When the gas-phase addition MoO2(acac)2 + H2 → MoH(O)(acac)2(OH) (acac: acetylacetonate) is calculated with ωB97X-D3(BJ), the ΔS_rxn at 298 K and 1 bar is -117.4 J/(mol K) and the zero-point energy difference (products minus reactants) is 26.8 kJ mol⁻¹.
We ran r2SCAN+rVV10//rev-vdW-DF2 on the reaction AlH(CH3)2* → Al(CH3)2* + H* on Al/Ir-terminated IrAl(110) (remark: this method puts whole depositions too far uphill; a bond is so stretched that an adsorbate may be little more than its pieces) and found that its ΔEr (each adsorbed species calculated separately) is -0.11 eV.
We ran ωB97M-V//ωB97X-D3(BJ) on gaseous CuCl(NH3) (name: amminechlorocopper) (remark: not checked against measurements) and found that its EA (vertical) is 0.16 eV, its adiabatic electron affinity (AEA) is 0.21 eV and its VDE of the anion is 0.20 eV.
We ran r2SCAN+rVV10 on the reaction Si-Si + H2 → Si-H + H-Si of one molecule with one Si-Si bond in amorphous hydrogenated silicon carbide (a-SiC:H) containing 42 at.% hydrogen (Si40C44H60 model) (at one 2.41 Å bond picked as typical, with the attacked Si bonded to 3 C and 1 Si, and the leaving Si to 3 C and 1 Si at angles of 100°, 104° and 118° to the bond, with the molecule beside it, before it reacts) (remark: the glass is a bond-switching model; other bonds change too; the molecule is no longer intact at the start) and found that its attacked silicon to leaving silicon distance is 2.64 angstrom, its distance between the attacked Si and the attacking H of the molecule is 1.51 angstrom, its H(attacking)–H(transferred) distance is 2.00 angstrom and its distance between the leaving Si and the transferred H is 1.51 angstrom.
When a nitrogen–oxygen defect pair (N_C–O_i) in 4H-carborundum (4H polytype, charge -1, on the C site with 4 Si at 1.89 Å, atom: O with 3 Si at 1.69 to 1.77 Å, part of the defect) is calculated with HSE06 ΔSCF on r2SCAN geometries (remark: such values missed their lab check), the O 1s core-level shift with respect to O_C in the +2 charge state is -4.46 eV.
We ran RPBE ΔSCF on r2SCAN+rVV10 geometries on a C atom (bonded to H, 2 C and La; C-C 1.41 Å, C-La 2.83 Å; one of 6 alike) of gaseous tris(isopropylcyclopentadienyl)lanthanum (La(iPrCp)3) (molecule in vacuo) (remark: its lab check passed, but lacked some of these elements) and found that its C 1s core ionization energy (vacuum-level reference, calibrated using one measured peak) is 289.19 eV and its C 1s binding energy shift relative to C bonded to 4 H in gas-phase CH4 is -1.65 eV.
When AlN, layered hexagonal, buckling suppressed by constraint, La dopant on 16.7% of cation sites (film constrained in plane to the (0001) net of the wurtzite phase, equibiaxial strain +2%, alloy modeled by one Al40La8N48 SQS) is calculated with DFT (LDA) (remark: the same calculation in HSE06 missed its lab check), the theoretical band gap Eg (counting any defect levels) is 2.05 eV.
When the reaction 5 TaF5(g) + 37/4 SiHCl3(g) + 37/4 H2(g) → Ta5Si3(s) + 25/4 SiF4(g) + 111/4 HCl(g) is calculated with RPBE//rev-vdW-DF2 (remark: this method missed its lab check, putting depositions too far uphill), the reaction energy from total electronic energies is 12.30 eV, the Gibbs free energy of reaction at 200 °C and 1 bar partial pressure of each gas is 6.26 eV, the Gibbs free energy of reaction at 300 °C and 1 bar partial pressure of each gas is 5.00 eV and the Gibbs free energy of reaction at 400 °C and 1 bar partial pressure of each gas is 3.76 eV.
When the reaction Mo(CO)6 → Mo(CO)5* + CO at a full inhibitor layer of benzenethiol (bound by PhSH + OH* → C6H5S* + H2O; 2.7 per nm²), less one molecule per cell, on amorphous Al2O3 surface with an OH density of 7.2 nm⁻² (1.11 nm² supercell) is calculated with HSE06-D3(BJ)//r2SCAN+rVV10 (remark: not checked against measurements; one patch of a glass that a learned potential made; the slab has a lower form), the ΔE‡ relative to the separated reactants is 0.88 eV, the activation energy from the adsorbed state is 1.60 eV, the final-state energy with products adsorbed, relative to reactants at infinite separation is 0.56 eV and the ΔE, separated reactants → separated products is 0.57 eV.
We ran DFT (r2SCAN) on S substituting for Cu at the unstable stacking fault for 1/2[1-10] slip on (110) in copper (Fm-3m, no. 225) and found that its sulfur Bader net charge at the nearest site to the fault plane is -0.78 e, its nearest-neighbour distance of S at the site closest to the fault plane is 2.323 angstrom, its Bader charge of S far from the fault is -0.75 e, its shortest interatomic distance to S at a site far from the fault is 2.558 angstrom and its V_rel (far from the fault) is 3.8 Å3.
When the aqueous cleavage of the Si-O bond of SiF3-OB(OH)3⁻ (a cluster model of borosilicate glass) by F⁻ (3 further explicit waters, etchant at 1 mol/L, associative path) is calculated with ωB97M-V/SMD//B3LYP-D4 (remark: this method missed its lab check; continuum solvation is poor at so high a charge), the ΔG‡ at 25 °C (maximum rise in G from the reactants or any prior minimum) is 49.5 kJ mol⁻¹, the log₁₀(k_TST/s⁻¹) per bond (25 °C, [etchant] = 1 M) is 4.1 and the decimal logarithm of the second-order Eyring rate coefficient per bond in dm³ mol⁻¹ s⁻¹ at 25 °C and infinite dilution is 4.6.
We ran harmonic transition-state theory on rev-vdW-DF2 on the reaction Ru(acac)2(CO)2* → Ru(acac)2(CO)* + CO* on Ru(0001) precovered with 1.3 acac per nm² (1.59 nm² cell, acac: acetylacetonate) (remark: this method missed its lab check on clean surfaces' barriers; may be too fast, as any rise to the separated fragments isn't counted) and found that its log10(k1/s⁻¹), forward step, T = 200 °C is 8.0, its log10(k1/s⁻¹), forward step, T = 300 °C is 8.9 and its log10(k1/s⁻¹), forward step, T = 400 °C is 9.5.
When V3Al (Pm-3n) is calculated with RPBE//rev-vdW-DF2 (remark: has imaginary modes), the formation enthalpy at 298 K including harmonic vibrational contributions is -0.137 eV per atom.
We ran DFT (r2SCAN) on a sulfur–oxygen defect pair (S_Ge–O_i) in germanium (at the measured lattice, charge 0, C1 symmetry, atom: the defect's S, with 3 Ge as neighbours) and found that its largest eigenvalue of the on-site force-constant matrix (all other atoms held fixed) is 13.0 eV/Å², its middle eigenvalue of the on-site force-constant matrix with all other atoms held fixed is 8.53 eV/Å² and its smallest eigenvalue of the on-site force-constant matrix with all other atoms held fixed is 1.38 eV/Å².
We ran B3LYP-D4/C-PCM on the first transition state in the aqueous cleavage of the Si-N bond of SiH(OH)2-NHSiH3 (a cluster model of silicon nitride) by F⁻ (3 further explicit waters, etchant at 1 mol/L, associative path; at this point: Si-F forms) and found that its Si–N(leaving group) distance is 1.714 angstrom, its imag. freq. (abs. value) is 42 1/cm, its length of the partially formed Si-F bond is 2.412 angstrom and its angle of the bond being formed to the leaving-group bond is 78 deg.
When the gas-phase dissociative ionization e⁻ + In(OMe) → In + OCH3⁺ (rearranged) + 2 e⁻ is calculated with r2SCAN-D4//ωB97X-D3(BJ) (remark: not checked against measurements), the thermochemical threshold at 0 K is 10.72 eV.
When CH2CHCHCHO on the (211) surface of rhodium is calculated with optB88-vdW//rev-vdW-DF2 (remark: the same calculation in rev-vdW-DF2 missed its lab check), the E_form (ref. CH4(g), H2O(g), H2(g)) is 2.51 eV.
We ran RPBE//r2SCAN+rVV10 on the etch step SF6(g) → F (on 1 Ti) + SF5 (on 1 O) (SF6 breaking its S-F bond) on bare anatase TiO2(101) (1.16 nm² cell) (remark: not checked against measurements) and found that its adsorption energy of the unreacted molecule (negative = exothermic) is 0.23 eV and its reaction energy from the separated reactants to the product is -0.11 eV.
We ran LDA on r2SCAN+rVV10 geometries on Mg dopant on the Hf site at the 180° (010) domain wall in orthorhombic Pca2_1 Hf0.5Zr0.5O2 (wall preserving the tetragonal pattern and polar-layer registry, alternating cation layers stacked along c, defect of charge -2 at (0, 0, 0) in the nonpolar parent cell, one per 53 Å² of wall, oxygen shifting only within its metal tetrahedron as the wall advances) (remark: not checked against measurements; the wall slides freely from some places; uncorrected for its images' field, which can attract the wall) and found that its highest overall energy barrier for domain-wall motion past the defect in the easier direction is 0.405 eV and its overall barrier to wall passage through the defect, higher-barrier direction is 0.481 eV.
When the reaction CH2C* → CH2* + C* on Ir(111) is calculated with optB88-vdW//rev-vdW-DF2 (remark: not checked against measurements), the ΔEr (each adsorbed species calculated separately) is 0.71 eV.
When MoO2Br2(ads) → MoO2Br(ads) + Br(ads) on MoSi2(112) (tetragonal, Si termination, O precoverage 12.1 nm⁻²) (surface cell area 1.24 nm²) is calculated with harmonic transition-state theory on r2SCAN+rVV10//rev-vdW-DF2 (remark: the same calculation in rev-vdW-DF2 missed its lab check on clean surfaces' barriers; the layer has a lower arrangement that the search missed; the surface itself rearranges; the layer rearranges into a higher form than its reference, and a lower one may exist; may include a further rebuilding of the surface), the log10 of the reactive sticking coefficient at 300 °C, neglecting site blocking by the layer is -5.4.
We ran DFT (r2SCAN) on an O2_i molecule in a-In-Ga-Zn-O at an In:Ga:Zn atomic ratio of 5:1:3 (averaged over sites bordering voids) (remark: a learned potential made the glass; not checked against measurements, and a related check on crystals missed; the sites that gave a value needn't be typical) and found that its (-2/0) CTL below the CBM is 0.10 eV.
When the reaction Si-CH3 + HF → Si-F + CH4 of one molecule with one Si-CH3 bond in organosilicate glass (SiCOH) with one methyl group to three Si (modelled as Si30C10O55H30) (at one 1.83 Å bond picked for a low transition state, with the attacked Si bonded to 3 O and 1 C, and the leaving C to 3 H and 1 Si at angles of 109°, 111° and 113° to the bond) is calculated with r2SCAN on r2SCAN+rVV10 geometries (remark: barely checked against measurements; the glass is a bond-switching model; probably about 0.2 eV too low, to judge by coupled cluster on molecules), the reaction barrier measured from the free molecule and the empty glass is 1.41 eV and the energy barrier relative to the most stable pre-reaction complex at the bond is 1.61 eV.
When an O atom (neighbours Ga at 1.82 Å (which has 4 O), Zn at 1.98 Å (5 O), Zn at 2.03 Å (4 O), In at 2.24 Å (6 O); 2.3 Å from the defect) at an O vacancy (charge +2; the missing O was bonded to 2 Ga and 2 Zn; nearest metals Ga at 2.1 Å, Zn at 2.2 Å, Zn at 2.3 Å, Ga at 2.3 Å and In at 3.4 Å) in amorphous InGaZnO4 cooled from the melt at 3 K/ps is calculated with LAK ΔSCF on r2SCAN geometries (remark: not checked against measurements; a learned potential made the glass; without the cell's charged background, about 0.2 eV higher per unit of positive charge), the O 1s BE shift vs. mean O BE of the defect-free film is 0.00 eV.
We ran optB88-vdW//rev-vdW-DF2 on CH2CHCH2 adsorbed on Co/Si-terminated CoSi(100) (surface cell area 1.17 nm²) (remark: not checked against measurements; a forced packing, past saturation) and found that its average formation energy per adsorbate at a coverage of 7.7 nm⁻², relative to gas-phase CH4 and H2 is 3.29 eV.
When a freestanding (011)-oriented ZrO2 thin film 8 cation layers thick, cut from the ferroelectric orthorhombic Pca2_1 phase (c as polar axis, both surfaces N-substituted, each with 1 × 2 N replacing 1 × 3 O per 38 Å²) is calculated with r2SCAN on r2SCAN+rVV10 geometries (remark: not checked against measurements; it may have no barrier to the lower form; only metastable), the vacuum level difference between the polar faces (positive minus negative) is -0.96 eV.
We ran ωB97M-V/C-PCM//B3LYP-D4 on the aqueous cleavage of the Ge-O bond of Ge(GeH3)3-OH (a cluster model of germanium) by H2O2 (keeping its O-O bond) (associative pathway, 3 additional explicit waters, etchant concentration 1 mol/L) (remark: this method missed its lab check) and found that its ΔG of the reactant complex vs. separated reactants (25 °C) is 21.8 kJ mol⁻¹, its G_rel of the 1st TS (Ge–O formation with 2-fold H transfer, 25 °C, separated reactants as reference) is 111.3 kJ mol⁻¹, its relative Gibbs energy of the intermediate adduct (25 °C, separated reactants taken as zero) is 113.5 kJ mol⁻¹, its free energy at 25 °C of the transition state TS2 for Ge–O cleavage with 2-fold H transfer relative to the reactants at infinite separation is 110.7 kJ mol⁻¹ and its free energy of the product complex with respect to the isolated reactants at 25 °C is 31.4 kJ mol⁻¹.
When the reaction In(tfac)* + Htfac(g) → In(tfac)2* + H* (on O) (tfac = trifluoroacetylacetonate) at a top In atom (originally bonded to 5 O) on clean In2O3(111) surface of the bixbyite phase (1.78 nm² surface cell) is calculated with rev-vdW-DF2//r2SCAN+rVV10 (remark: not checked against measurements; a state may be metastable), the reaction energy of ligand uptake is -1.07 eV.
When the formation of Ru(OH)2F4 from RuOF4 and H2O via gas-phase addition is calculated with ωB97X-D3(BJ) (remark: spin-contaminated), the r_H–O (broken bond, product geometry) is 4.32 angstrom, the H–O Mayer bond order in the product (broken bond) is 0.00, the r_Ru–O (new bond, product geometry) is 2.07 angstrom, the Mayer bond index for the Ru-O bond formed in the product is 0.59, the r_H–O (new bond, product geometry) is 0.97 angstrom and the Mayer bond index for the H-O bond formed in the product is 0.92.
We ran RPBE on r2SCAN+rVV10 geometries on one Li adatom on free-standing monolayer 1H-MoS2 with a 21.8° pentagon-heptagon tilt boundary containing S-S bonds (remark: not checked against measurements) and found that its through-plane migration barrier across the sheet from the landing site is 0.95 eV.
When the first transition state in the aqueous cleavage of the Si-O bond of Si(OH)2-O in the ring Si(OH)2O(Si(OH)2O)3 (a cluster model of SiO2) by OH⁻ (3 further explicit waters, etchant at 1 mol/L, associative path; at this point: Si-O forms and H transfer) is calculated with B3LYP-D4/C-PCM, the Si–O(leaving group) distance is 1.671 angstrom, the imag. freq. (abs. value) is 764 1/cm, the length of the partially formed Si-O bond is 1.862 angstrom and the angle of the bond being formed to the leaving-group bond is 88 deg.
When gaseous CHI3 (name: triiodomethane) is calculated with ωB97M-V//ωB97X-D3(BJ), the first vertical ionization energy is 9.21 eV.